First-principles data

With GGA-PBEsol, we obtain for Cu2SrO3 (Pmmn, No. 59) (uniaxial [001] strain of -1.5%) a lattice parameter a of 3.914 angstrom, a lattice constant b of 11.45 angstrom, a c of 3.441 angstrom, a density of 5.660 g/cm³, a nearest-neighbor distance averaged over all atoms of 2.004 angstrom and a smallest first-neighbour distance of strontium of 2.600 angstrom.
With r²SCAN, we obtain for ordered Sc0.25Ga0.5Al0.25N (Amm2, No. 38) (uniaxial [100] strain of +1.5%) a lattice parameter a of 3.278 angstrom, a lattice constant b of 6.533 angstrom, a c of 8.986 angstrom, a density of 4.615 g/cm³, a nearest-neighbor distance averaged over all atoms of 1.938 angstrom and a smallest first-neighbour distance of scandium of 2.033 angstrom.
Calculations on GaVO2 (R-3m, No. 166) with r²SCAN (remark: doubtful: the cells may be in different spin or electronic states, so their differences needn't come from the stated change) yield a lattice parameter a of 2.784 angstrom, a c of 19.45 angstrom and a density of 5.826 g/cm³.
Calculations on YCaS2 (R-3m, No. 166) with r²SCAN yield a lattice parameter a of 3.935 angstrom, a c of 19.56 angstrom, a density of 3.666 g/cm³ and a nearest-neighbor distance averaged over all atoms of 2.788 angstrom.
Calculations on Ga3Ba2Si (P6/mmm, No. 191) (-2% (11-20) biaxial strain) with r²SCAN yield a lattice parameter a of 8.554 angstrom, a c of 5.028 angstrom, a density of 5.263 g/cm³, a nearest-neighbor distance averaged over all atoms of 2.807 angstrom, a smallest first-neighbour distance of barium of 3.500 angstrom and a d_max from Ba to its first coordination shell of 3.568 angstrom.
With r²SCAN, we obtain for Ti2AgAl3 (Cmmm) a lattice parameter a of 3.954 angstrom, a lattice constant b of 12.41 angstrom, a c of 3.922 angstrom, a density of 4.910 g/cm³, a nearest-neighbor distance averaged over all atoms of 2.785 angstrom and a smallest first-neighbour distance of silver of 2.784 angstrom.
With r²SCAN, we obtain for Ga2AlNP2 (P3m1) (+1% biaxial strain in the (0001) plane) a lattice parameter a of 3.689 angstrom, a c of 8.862 angstrom, a density of 3.854 g/cm³, a nearest-neighbor distance averaged over all atoms of 2.143 angstrom, a smallest first-neighbour distance of phosphorus of 2.297 angstrom and a d_max from P to its first coordination shell of 2.337 angstrom.
Calculations on ordered RuGe0.4Si0.6 (P4/mmm, No. 123) with r²SCAN yield a lattice parameter a of 2.947 angstrom, a c of 14.82 angstrom, a density of 9.476 g/cm³ and a nearest-neighbor distance averaged over all atoms of 2.543 angstrom.
Calculations on Na2GeMoN4 (I-4, No. 82) with r²SCAN yield a lattice parameter a of 5.234 angstrom, a c of 8.257 angstrom, a density of 3.973 g/cm³, a nearest-neighbor distance averaged over all atoms of 2.000 angstrom, a smallest first-neighbour distance of germanium of 1.843 angstrom and a d_max from Ge to its first coordination shell of 1.843 angstrom.
With HSE, we obtain for GaInBP3 (P3m1, No. 156) (+1% (0001) biaxial strain) a lattice parameter a of 3.780 angstrom, a c of 9.347 angstrom, a density of 4.139 g/cm³, a nearest-neighbor distance averaged over all atoms of 2.211 angstrom, a smallest first-neighbour distance of indium of 2.444 angstrom and a d_max from In to its first coordination shell of 2.514 angstrom.
Calculations on CuNa4KO2Se (P4/mmm, No. 123) (uniaxial [001] strain of -3%) with r²SCAN yield a lattice parameter a of 4.652 angstrom, a c of 8.451 angstrom, a density of 2.774 g/cm³, a nearest-neighbor distance averaged over all atoms of 2.256 angstrom, a smallest first-neighbour distance of copper of 1.762 angstrom and a d_max from Cu to its first coordination shell of 1.762 angstrom.
With r²SCAN, we obtain for InPt2 (P-1, No. 2) a lattice parameter a of 4.123 angstrom, a lattice constant b of 4.889 angstrom, a c of 5.683 angstrom, a density of 16.72 g/cm³, a nearest-neighbor distance averaged over all atoms of 2.781 angstrom and an average distance from Pt to its 12 nearest neighbors of 2.871 angstrom.
With r²SCAN, we obtain for B3PAsSb (Cm, No. 8) (uniaxial [100] strain of +0.8%) a lattice parameter a of 11.47 angstrom, a lattice constant b of 3.425 angstrom, a c of 4.868 angstrom, a density of 5.003 g/cm³, a nearest-neighbor distance averaged over all atoms of 2.035 angstrom and a smallest first-neighbour distance of antimony of 2.214 angstrom.
With r²SCAN, we obtain for tricopper germanide (Pm-3m, No. 221) a lattice parameter a of 3.673 angstrom, a density of 8.819 g/cm³ and a nearest-neighbor distance averaged over all atoms of 2.598 angstrom.
With r²SCAN, we obtain for Rh2As (Fm-3m, No. 225) a lattice parameter a of 5.697 angstrom, a density of 10.08 g/cm³ and a nearest-neighbor distance averaged over all atoms of 2.467 angstrom. Experimentally, it has a = 5.674 Å (α, anti-CaF2 type (C1)).
Calculations on B1 calcium monotelluride with r²SCAN yield a lattice parameter a of 6.389 angstrom, a density of 4.270 g/cm³, a nearest-neighbor distance averaged over all atoms of 3.195 angstrom, a smallest first-neighbour distance of tellurium of 3.195 angstrom and a d_max from Te to its first coordination shell of 3.195 angstrom. In experiments on it, a = 6.35 Å (NaCl type, 298 K) and the density is 4.33 g/cm³ (B1).
With r²SCAN, we obtain for Co2ZrSc (Cmmm, No. 65) a lattice parameter a of 4.495 angstrom, a lattice constant b of 4.494 angstrom, a density of 6.554 g/cm³, a nearest-neighbor distance averaged over all atoms of 2.743 angstrom and an average distance from Zr to its 8 nearest neighbors of 2.731 angstrom.
With r²SCAN, we obtain for V2Nb3HfN6 (P3m1, No. 156) a lattice parameter a of 2.936 angstrom, a c of 16.28 angstrom, a density of 8.790 g/cm³ and a nearest-neighbor distance averaged over all atoms of 2.150 angstrom.
With HSE, we obtain for GaAl3In2As4P2 (Cm, No. 8) (P = 4 GPa) a lattice parameter a of 20.87 angstrom, a lattice constant b of 3.995 angstrom, a c of 6.916 angstrom, a density of 4.530 g/cm³, a nearest-neighbor distance averaged over all atoms of 2.426 angstrom and a smallest first-neighbour distance of phosphorus of 2.402 angstrom.
Calculations on Al3NP2 (Imm2) (at 15 GPa) with HSE yield a lattice parameter a of 3.461 angstrom, a lattice constant b of 10.60 angstrom, a c of 4.829 angstrom, a density of 2.941 g/cm³, a nearest-neighbor distance averaged over all atoms of 1.998 angstrom and a smallest first-neighbour distance of nitrogen of 1.850 angstrom.
Calculations on MoW2Ta (Immm, No. 71) (P = 16 GPa) with r²SCAN yield a lattice parameter a of 3.133 angstrom, a lattice constant b of 4.420 angstrom, a c of 8.922 angstrom, a density of 17.33 g/cm³, a nearest-neighbor distance averaged over all atoms of 2.700 angstrom and a smallest first-neighbour distance of tantalum of 2.709 angstrom.
Calculations on HfZrTiS6 (P3m1) with r2SCAN+D3(BJ) yield a lattice parameter a of 3.577 angstrom, a c of 17.39 angstrom, a density of 4.394 g/cm³ and a nearest-neighbor distance averaged over all atoms of 2.510 angstrom.
With r²SCAN, we obtain for CoTa8Si3 (P422, No. 89) a lattice parameter a of 6.184 angstrom, a c of 4.985 angstrom, a density of 13.85 g/cm³ and a nearest-neighbor distance averaged over all atoms of 2.559 angstrom.
Calculations on In3NPAs (Cm, No. 8) with r²SCAN yield a lattice parameter a of 13.34 angstrom, a lattice constant b of 3.995 angstrom, a c of 5.618 angstrom, a density of 5.678 g/cm³, a nearest-neighbor distance averaged over all atoms of 2.321 angstrom and an average distance from As to its 4 nearest neighbors of 2.615 angstrom.